| compound | case | theory | recoil atom displacement after 36.33 fs [Å] | recoil atom displacement after 56.17 fs [Å] | recoil atom displacement after 81.84 fs [Å] | recoil atom displacement after 124.63 fs [Å] | recoil atom displacement after 185.98 fs [Å] | recoil atom displacement after 275.88 fs [Å] |
|---|---|---|---|---|---|---|---|---|
| SiO2 | recoiling Si atom, α-quartz structure, bonded to 4 O, 180-atom cell at 0 K, kicked along [0.27 -1 0.73 -0.64], 49° from pointing at a bonded neighbour, on a line that passes 1.2 Å from the O atom 3.3 Å ahead, one trajectory after a recoil of 35.7 eV | r2SCAN molecular dynamics | 3.58 | 3.71 | 3.53 | 3.01 | 2.03 | 1.08 |